| formula | symmetry | case | functional | remark | electron effective mass [m_e] |
|---|---|---|---|---|---|
| tetragonal SrHfO3 | I4/mcm | -1.5% uniaxial strain along [110] | HSE | - | 0.59 |
| PtK2Br6 | P4/mnc, #128 | +0.75% isotropic strain within the (001) plane | GGA-PBEsol | doubtful | 0.65 |
| Al2Mg2Se5 | P-3m1, #164 | external pressure of 2 GPa | GLLB-SC | doubtful: the result may have an error that comes from the set-up or the analysis | 0.39 |
| Be2Mg3Se4Te | R3m, #160 | - | HSE | - | 0.21 |
| InGeS3 | C2/m, #12 | external pressure of 1.5 GPa | SOGGA | - | 0.29 |
| MgGaInO4 | R3m, #160 | - | MS2 | - | 0.25 |
| Bi4Pt4Zr2Hf | Aem2, #39 | - | r²SCAN | doubtful | 0.24 |
| ZrP2O6H2 | P-3m1, #164 | +0.8% isotropic strain within the (0001) plane | HSE06+D3 | - | 0.97 |
| ZrCuLa3S7 | P6_3, #173 | +1.2% isotropic strain within the (10-10) plane | HSE | - | 0.70 |
| SrMg2PbTe4 | P2/m | - | WC | doubtful | 0.20 |
| Ta2NbAsO10 | Cm | - | SCAN | - | 0.99 |
| BiSc2LiO6 | R3, #146 | -2.25% isotropic strain within the (0001) plane | HSE | - | 0.76 |
| Al3Ga2In2P7 | R3m, #160 | - | GGA-PBEsol | - | 0.38 |
| Si3GeS8 | I-42m | - | r2SCAN+rVV10 | - | 0.58 |
| SnPbS2 | Amm2, #38 | +1% isotropic strain within the (001) plane | HISS | - | 0.21 |
| AlIn3P3As | P3m1, #156 | - | r²SCAN | - | 0.10 |